At the DFT-r2SCAN level, the substitutional-interstitial F-O pair (F on the Cu site) in cubic copper (#225) (supercell size: 108 sites) shows a F-O distance (in the most stable configuration found) of 2.48 Å.